First-principles data

## Cu6/(OH + H)/Si(100)-(2×1) (one pair on each dimer, all OH on the same side of the row)
r2SCAN+rVV10 results
remark: this method missed its lab check; reactions weren't searched for, so a lower one may exist
energy of a form that breaks surface bonds, relative to the lowest intact form: -1.90 eV

## amorphous Ga-Zn oxide (Ga:Zn = 2:1), O atom (bonded to 3 Ga; 3.98 Å from the defect) at an O vacancy (charge 0; the missing O was bonded to 3 Ga; nearest metals Ga at 1.4 Å, Ga at 1.5 Å, Ga at 2.8 Å, Ga at 3.4 Å and Ga at 3.6 Å)
LAK on r2SCAN geometries results
remark: such values missed their lab check; a learned potential made the glass; includes a lasting rearrangement of the glass
quadrupole coupling C_Q of ¹⁷O: 5.13 MHz

## reaction Ru(tmm)(CO)3* → Ru(tmm)(CO)2* + CO* on Al-terminated RuAl(100) precovered with 14.9 Al per nm², 1.61 nm² cell, tmm: trimethylenemethane
optB88-vdW//rev-vdW-DF2 results
remark: the same calculation in rev-vdW-DF2 missed its lab check on clean surfaces' barriers; the surface itself rearranges; an adsorbed state may be short-lived; the saddle has no imaginary mode on a rigid slab; the layer is metastable
activation barrier from the adsorbed reactant: 0.06 eV

## pristine Rh(111), Cl atom (bonded to 3 Rh of the surface; one of 2 alike) of the adsorbed product of the step TiCl3* → TiCl2* + Cl* (earlier: TiCl4 dissociates at its bond to Cl), areal coverage of 1.01 per square nanometer
RPBE ΔSCF on r2SCAN+rVV10 geometries results
remark: not checked against measurements; the product may have lower forms
core-level Cl 2p3/2 binding-energy shift (relative to Cl bonded to Ti in gaseous TiCl4, after adding the adsorbate-free surface's work function): -2.30 eV

## amorphous In-Ga-O with In:Ga = 1:5, O atom (bonded to 1 In and 2 Ga; 3.91 Å from the defect) at interstitial H (charge +1; as a hydroxyl; nearest metals Ga at 2.5 Å, In at 2.6 Å, Ga at 2.6 Å, Ga at 2.7 Å and In at 2.8 Å)
r2SCAN meta-GGA results
remark: not checked against measurements; a learned potential made the glass; without the cell's charged background, about 0.2 eV higher per unit of positive charge; with the core hole its sign may differ
initial-state O 1s binding-energy shift (relative to its element's mean in the defect-free film): 0.29 eV
initial-state O 1s binding-energy shift (relative to the same atom without the defect): 0.07 eV

## N2O adsorbed on Cl-precovered Ru(0001) with 5.9 Cl atoms per nm², lateral cell area: 1.02 nm²
rev-vdW-DF2 results
remark: this method missed its lab check on clean surfaces
adsorption energy (negative if bound): -0.71 eV

## gas-phase ion-pair dissociation e⁻ + LaCl2(NiPr2) → LaCl(NiPr2)⁺ + Cl⁻ + e⁻
PBE0-D3(BJ)//ωB97X-D3(BJ) results
remark: not checked against measurements
thermochemical threshold energy at 0 K: 6.64 eV

## α-cristobalite SiO2(101) with 4.9 single silanols per nm², band of the free O-H stretch of hydrogen-bonded OH2 bonded to Y (one mode per cell) at the reacting site before the step Y-O-H* + HfCl4 → Y-O-HfCl3* + HCl (earlier: YCp3 binds at O-H and loses Cp as CpH, then H2O replaces the grafted group's Cp with OH, releasing CpH (twice)), 1.6 nm² cell
rev-vdW-DF2 results
remark: such values missed their lab check in r2SCAN+rVV10; one OH had gained or lost an atom beforehand, which the equation doesn't show
harmonic wavenumber: 3681 cm-1

## amorphous ZrO2 on amorphous Al2O3, Zr atom (bonded to 6 O at 2.04 to 2.31 Å; 3.6 Å from the defect's centre; 3.6 Å into the amorphous ZrO2 from the interface) at an O vacancy (charge +2; 4.2 Å into the amorphous ZrO2 from the interface) in a stack
r2SCAN ΔSCF on HSE06 geometries results
remark: atoms' shifts narrowly missed their lab check; one small model of the interface; includes a wider rearrangement of the stack; atoms move off their sites
core-level Zr 3d binding-energy shift (relative to the mean line inside the amorphous ZrO2 without the defect): 0.36 eV

## clean (-111)-oriented monoclinic HfO2 surface, Br atom (bonded to 2 Hf of the surface) of reacted Br2 (split into Br (on Hf) and Br (on O)), areal coverage of 0.76 per square nanometer
HSE06 ΔSCF on r2SCAN+rVV10 geometries results
remark: its lab check passed, but had no case like this; other products may be lower
core-level Br 3d5/2 binding energy (from the vacuum level of the adsorbate-free surface, calibrated to one measured line): 73.71 eV

## polar orthorhombic (Pca21) Hf0.75Zr0.25O2 with Ba on 6.25% of the cation sites and compensating vacancies on 3.12% of the O sites, stress-free, one quasi-random Hf23Zr7Ba2O62 cell, single domain, axis 1 the long one and 3 along the polarization as counted from fluorite
r2SCAN+rVV10 results
remark: not checked against measurements
elastic constant C44: 90 GPa
elastic constant C55: 83 GPa
elastic constant C66: 109 GPa

## α-AlF3(01-12) at its sixfold site, reaction Al(OH)* + F* + H2O(g) → Al(OH)2* + HF(g) at a top Al atom (originally bonded to 6 F), 1.92 nm² cell
RPBE//r2SCAN+rVV10 results
remark: not checked against measurements
reaction energy of the ligand's uptake: 0.22 eV

## zinc-blende GaP in F-43m, Si on Ga's site next to a vacancy of P, charge -1, spin 1/2, about C1 symmetry, nucleus: Ga with 4 P at 2.36 to 2.37 Å, 3.99 Å from the atom with the most spin
DD-PBE0 on HSE06 geometries results
remark: a lower, rearranged state exists; the isotropic part lacks core polarization
isotropic ⁶⁹Ga hyperfine coupling a: 126 MHz
axial ⁶⁹Ga hyperfine coupling b (A∥ = a + 2b): 6.05 MHz

## the reaction CH3C(O)O* + O* → CH2C(O)O* + OH* on Ir(100)
harmonic transition-state theory on RPBE//rev-vdW-DF2 results
remark: the barrier may be too low, as DFT didn't follow the whole path; a lower minimum lies just before the saddle
log10 of the forward rate constant in s⁻¹ (200 °C, per site at unit coverages): -2.5
log10 of the forward rate constant in s⁻¹ (300 °C, per site at unit coverages): 0.0
log10 of the forward rate constant in s⁻¹ (400 °C, per site at unit coverages): 1.7

## molybdenum phosphide in P-6m2, Bi diffusing by the vacancy mechanism, occupying the Mo lattice site, associated with a missing Mo atom
optB86b-vdW on r2SCAN geometries results
remark: not checked against measurements; a structure wasn't relaxed in its final electronic state; a saddle isn't fully relaxed; an upper bound; activation energies built on it missed their lab check
migration barrier (within the (001) plane): 3.97 eV
top of the highest hop in which the guest moves (above the lowest guest-vacancy pair): 1.36 eV

## second transition state in the aqueous cleavage of the Si-N bond of Si(NH2)(OH)2-NHSiH3 (a cluster model of silicon nitride) by HO2⁻ (keeping its O-O bond), 3 further explicit waters, etchant at 1 mol/L, associative path; at this point: H transfer
B3LYP-D4/C-PCM results
Si-N distance (bond to the leaving group): 1.927 Å
magnitude of the imaginary frequency: 951 cm-1

## polar o-ZrO2 with 6.25% of the cations replaced by Lu and 1.56% of the O sites left vacant as compensation, (001) epitaxial film, biaxial strain of 0%, alloy modelled by one Zr30Lu2O63 SQS, spatially uniform switching via a tetragonal structure
r2SCAN+rVV10 results
remark: this method missed its lab check; real films switch at far lower fields
intrinsic coercive field from the path's steepest slope (forward): 8.0 MV/cm
intrinsic coercive field from the path's steepest slope (backward): 6.7 MV/cm

## trimolybdenum silicide in Pm-3n, P bound to the Mo vacancy, P coordinated by 6 Mo and 3 Si
r2SCAN meta-GGA results
remark: not checked against measurements
binding energy of interstitial P to the vacancy (positive if they attract, without zero-point energy): 6.27 eV
binding energy of interstitial P to the vacancy (positive if they attract, with zero-point energy): 6.30 eV

## titanium aluminide in P4/mmm, CuAu-type (L1₀), relaxed shear in the (111)[11-2] slip system
RPBE results
remark: the same calculation in r2SCAN missed its lab check; in r2SCAN an instability sets in before the peak
ideal shear strength (first peak of the true stress): 5.35 GPa

## alpha-Al2O3 in R-3c, La on Al's site next to a vacancy of O, net spin 0 μB at charge +2 and 1 μB at charge +1, in a metastable form at charge +1
DD-r2SCAN results
mass-weighted displacement ΔQ between the charge states (+2/+1): 1.88 amu^½ Å
largest displacement of an atom between the charge states (+2/+1): 0.20 Å

## B4 zinc oxide, point defect Ru_Zn, charge 0, spin 2, about Cs symmetry, nucleus: Zn with 4 O at 1.96 to 1.98 Å, 3.13 Å from the atom with the most spin, mean of 2 alike
DD-PBE0 on HSE06 geometries results
remark: the isotropic part lacks core polarization
isotropic ⁶⁷Zn hyperfine coupling a: -0.82 MHz
axial ⁶⁷Zn hyperfine coupling b (A∥ = a + 2b): -0.17 MHz

## single Ag adatom at a triangular-microfacet step edge (B step) on the (111) face of Pt
DFT (PBEsol) results
remark: the same calculation in r2SCAN+rVV10 missed its lab check on barriers
hopping barrier on the upper terrace: 0.118 eV
hopping barrier along the step's foot: 0.345 eV
barrier for descending the step by a hop, from its upper edge: 0.367 eV
Ehrlich-Schwoebel barrier by a hop (descent saddle less terrace saddle): 0.230 eV

## rutile germanium dioxide in P4_2/mnm, point defect Fe_Ge, charge -1, spin 5/2, about D2h symmetry, nucleus: Ge with 6 O at 1.84 to 1.93 Å, 2.87 Å from the atom with the most spin, mean of 2 alike
HSE06 hybrid DFT results
remark: the isotropic part lacks core polarization
principal ⁷³Ge hyperfine value (smallest in size): -0.60 MHz
principal ⁷³Ge hyperfine value (middle in size): -0.67 MHz
principal ⁷³Ge hyperfine value (largest in size): -0.99 MHz

## AlTiN2 in I4_1/amd, Ar bound to the Al vacancy, Ar with 6 N, 3 Ti and 5 Al nearest neighbours, one Ti moved onto an Al site (Ti_Al antisite)
r2SCAN meta-GGA results
vibrational energy ħω of Ar in the fixed host (lowest of three modes): 37 meV
vibrational energy ħω of Ar in the fixed host (middle of three modes): 40 meV
vibrational energy ħω of Ar in the fixed host (highest of three modes): 44 meV

## SrZrO3 perovskite with 1 W on Zr sites and 1 strontium vacancy per 8 f.u., most stable configuration found, fully relaxed, P1 symmetry, pseudocubic a ≤ b ≤ c
DFT-LDA results
remark: the same calculation in r2SCAN+rVV10 missed its lab check; the cell is polar, so this may be a frozen ferroelectric's response
soft-mode frequency along a: 83 cm-1
soft-mode frequency along b: 104 cm-1
soft-mode frequency along c: 212 cm-1
soft-mode share of the ionic permittivity along a: 0.11
soft-mode share of the ionic permittivity along b: 0.13
soft-mode share of the ionic permittivity along c: 0.16

## aqueous [Ce(C2H6O7P2)(H2O)6]⁺, capped square antiprismatic, doublet, ligand bound by 1 alcohol OH and 2 phosphoryl O, protonated at coordinated alcohol O and phosphoryl O ×2; ligand, in any protonation state: 1-hydroxyethane-1,1-diphosphonate
ωB97M-V/SMD//B3LYP-D4 with no outer waters results
lowest Wiberg bond order from Ce to the ligand's phosphoryl O: 0.40
highest Wiberg bond order from Ce to the ligand's phosphoryl O: 0.45
Wiberg bond order from Ce to the ligand's alcohol OH: 0.23
lowest Wiberg bond order from Ce to water: 0.27
highest Wiberg bond order from Ce to water: 0.29

## reactant complex of the gas-phase protolysis YCp3 + CH3OH → Y(CH3O)Cp2 + CpH, in the singlet electronic state
ωB97X-D3(BJ) results
Y-C distance (bond that the reaction breaks): 2.67 Å
Y-C Mayer bond order (bond that the reaction breaks): 1.38
H-O distance (bond that the reaction breaks): 0.96 Å
H-O Mayer bond order (bond that the reaction breaks): 0.93
Y-O distance (bond that the reaction forms): 2.44 Å
Y-O Mayer bond order (bond that the reaction forms): 0.23

## tungsten mononitride in Pm-3m, point defect B_i, preferred site, B with 6 W nearest neighbors, B2H6 as B source and H2 as by-product
RPBE on rescaled r2SCAN geometries results
remark: not checked against measurements
solution energy (without zero-point energy): -0.04 eV
solution energy (with zero-point energy from r2SCAN): -0.33 eV

## the reaction CH3OH* → CH3O* + H* on Mo(321) precovered with 9.0 CO per nm², 1.11 nm² cell
harmonic transition-state theory on optB88-vdW//rev-vdW-DF2 results
remark: the same calculation in rev-vdW-DF2 missed its lab check on clean surfaces' barriers; the layer has a lower arrangement that the search missed; the layer rearranges into a higher form than its reference, and a lower one may exist; the search may have missed a lower arrangement of the layer; any barrier to entering the layer is left out
log10 of the reaction probability per collision from the gas (300 °C, if the layer doesn't block it): -0.1

## wurtzite GaN alloyed with Mg and Sn at 16.7% and 16.7% of the cation sites, respectively, unstressed, disorder represented by a single Ga32Mg8Sn8N48 quasirandom cell
r2SCAN meta-GGA results
remark: not checked against measurements
static permittivity perpendicular to c (at fixed strain): 10.26
static permittivity along c (at fixed strain): 11.46

## amorphous In-Ga-O with In:Ga = 2:1, O atom (bonded to 3 In; to 3 In and 1 Ga without the defect; 1.87 Å from the defect) at an O vacancy (charge +2; the missing O was bonded to 2 In and 2 Ga; nearest metals In at 1.8 Å, Ga at 2.1 Å, In at 2.2 Å, Ga at 2.6 Å and Ga at 3.4 Å)
LAK on r2SCAN geometries results
remark: such values missed their lab check; a learned potential made the glass; includes a lasting rearrangement of the glass
quadrupole coupling C_Q of ¹⁷O: 4.20 MHz

## aqueous cleavage of the Si-O bond of Si(OH)3-OSO2OH (a cluster model of SiO2 in sulfuric acid) by OH⁻ with N(CH3)4⁺, 3 more waters included explicitly, 1 mol dm⁻³ etchant with its components already associated, proceeds associatively
B3LYP-D4/C-PCM results
remark: this method missed its lab check; rough, as its top isn't a saddle
Gibbs energy rise at 25 °C (between the two points that set ωB97M-V's barrier): 56.3 kJ/mol